DFT results

| Compound | Case | Theory | E(ε) − E(0) [meV per atom] | Mean in-plane stress (negative in compression) [GPa] |
|---|---|---|---|---|
| anti-rutile NTi₂ | ε_biax = +2.4% in the (100) plane | HSE06 | 16.12 | 8.738 |